- Au3Cu (Pm-3m): r²SCAN average Fermi velocity 8.980 10⁵ m/s, direction-averaged Drude plasma frequency 7.473 eV, direction-averaged resistivity scaling figure of merit (ρ0λ) 10.22 10⁻¹⁶ Ω m²
- AuInPd2 (P4/mmm): WC (remark: doubtful) average Fermi velocity 8.061 10⁵ m/s
- TiIrPtNi (Pmmm): HSE06 average Fermi velocity 3.745 10⁵ m/s, Poisson's ratio (Voigt–Reuss–Hill average) 0.284, longitudinal sound velocity vl (polycrystalline) 5.437 km/s, aggregate shear-wave velocity VS 2.987 km/s, Debye temperature (elastic) 416.4 K
- L12 TiPd3: AM05 average Fermi velocity 2.040 10⁵ m/s
- NbGa (Cmcm), -1.5% biaxial strain in (010), no Poisson relaxation: rSCAN average Fermi velocity 4.749 10⁵ m/s
- RuAgZn2 (P4/mmm), in the RuCuZn2 lattice: vdW-DF3-opt1 (remark: doubtful) average Fermi velocity 5.453 10⁵ m/s
- Ag3In (Pmm2): SCAN (remark: doubtful: the cells may differ in a second way, such as a distortion that only some of them made, so their differences needn't come from the stated change) average Fermi velocity 10.61 10⁵ m/s
- LaRu (Pm-3m): OFR2 (remark: doubtful) average Fermi velocity 6.212 10⁵ m/s
- CaLa3 (P-6m2), in the CaY3 lattice: r²SCAN (remark: doubtful) average Fermi velocity 1.971 10⁵ m/s
- HfSi (Cmcm): PBEsol (remark: doubtful) average Fermi velocity 5.345 10⁵ m/s
- AgCuIn2 (Amm2): WC (remark: doubtful) average Fermi velocity 11.35 10⁵ m/s
- CV2 (P-3m1): r²SCAN (remark: doubtful) average Fermi velocity 2.316 10⁵ m/s